Computed values

Zr4NbPd3, (110) film, about 7 Å thick, with Pt for the outermost Pd / mBEEF / workfunction 4.02 eV
tetragonal NbSbTi2 (110) [P4/mmm, tetragonal], slab thickness = 4.9 Å / r2SCAN+SOC / workfunction 4.29 eV
orthorhombic Cu5Sc6Zn (010) [Cmmm, orthorhombic], slab thickness = 6.8 Å / SG4 / workfunction 3.46 eV
orthorhombic CuFePd3 (100) [Cmcm, orthorhombic], slab thickness = 7.8 Å / HISS / workfunction 4.80 eV
tetragonal Pd4Te (110) [P-42_1c, tetragonal], slab thickness = 7.6 Å / DFT-HSE06 / workfunction 4.60 eV
monoclinic Cd4SSe3 (010) [C2/m, monoclinic], slab thickness = 9.8 Å / DFT-PBEsol / workfunction 4.99 eV
tetragonal Ir5MgMo4 (101) [P4/mmm, tetragonal], slab thickness = 11.0 Å / r2SCAN+rVV10 / workfunction 4.37 eV
Cu8Al3 [C2/m], (100) surface, 8.0 Å film / r2SCAN+D3(BJ) / workfunction 4.43 eV
tetragonal AsBaBiCu (100) [P4/nmm, tetragonal], slab thickness = 4.4 Å / DFT-HSE06 (remark: doubtful) / workfunction 4.16 eV
Ni3P, slab model of the (001) surface, ~10 Å thick, outermost Ni replaced by Cu / DFT-PBEsol / workfunction 3.89 eV
tetragonal Ag3Cu (110) [P4/mmm, tetragonal], slab thickness = 8.0 Å / DFT-HSE06 / workfunction 3.96 eV
Ge2Pt, slab model of the (110) surface, ~11 Å thick, outermost Pt replaced by Ir / DFT-HSE06 / workfunction 4.78 eV